Vacancy-assisted Ag migration in Ni3Si (space group Pm-3m) (replacing nickel, with a nickel-site vacancy as its partner) was studied in optB86b-vdW on r²SCAN geometries (remark: not checked against measurements), where its binding energy of the solute–vacancy pair (positive values mean binding) equals 0.33 eV.